First-principles data

formula & case & method & remark & vertical emission energy for radiative capture of an electron by the defect in charge state 0 [eV] & vertical electron photoionization energy of the defect in charge state -1 [eV] \\
\hline
baddeleyite-type HfO$_{2}$ & (Sn$_{Hf}$ + Li$_{i}$) complex, net spin 1 μB at charge 0 and 0 μB at charge -1, in a metastable form at charge 0 & r2SCAN meta-GGA & one charge is never the lowest (negative U); such energies were too low in their lab check & 0.26 & 2.37 \\